{"formula": "amorphous SiO2 surface bearing 4.1 OH per square nanometer", "case": "etch step (*O)3Si(OH) + H2O(g) → (*O)2Si(OH)2 + *OH (H2O breaking the Si-O back bond, with a neighbouring group of the surface as the proton's relay), at the silicon atom originally bound to oxygen at 1.59, 1.62, 1.64 and 1.65 Å, with the 1.65 Å bond being cleaved, 1.45 nm² slab model", "xc": "HSE06-D3(BJ)//r²SCAN+rVV10 with a CCSD(T) cluster correction", "remark": "r2SCAN+rVV10 missed its lab check on barriers; a higher saddle may lie on the way; one patch of a glass that a learned potential made; one site of one small amorphous model; the surface is metastable, as it has a lower form", "activation barrier (from the adsorbed state) [eV]": 1.74, "transition-state energy (relative to the separated reactants) [eV]": 1.11, "reverse barrier [eV]": 1.76}
{"formula": "otherwise H-terminated Si(110)", "case": "reaction SiHCl3(g) → SiHCl2* + Cl* (dissociative adsorption) at two bonded surface atoms (bare Si and bare Si), slab model with a 1.25 nm² lateral cell", "xc": "HSE06-D3(BJ)//r²SCAN+rVV10 with a CCSD(T) cluster correction", "remark": "r2SCAN+rVV10 missed its lab check on barriers", "activation barrier (from the adsorbed state) [eV]": 0.28, "transition-state energy (relative to the separated reactants) [eV]": -0.14, "reverse barrier [eV]": 2.33, "overall barrier (largest rise from any state to a later one) [eV]": 0.28}